DFT results

* HfZrO4 (P21), Pd on Zr's site, an ordered alloy: DFT (r2SCAN) (remark: the spin is unsure) on-site magnetic moment of Pd in the +3 charge state, integrated over the PAW sphere 0.14 μ_B, on-site magnetic moment of Pd in the -1 charge state, integrated over the PAW sphere 0.62 μ_B, on-site magnetic moment of Pd in the -3 charge state, integrated over the PAW sphere 0.79 μ_B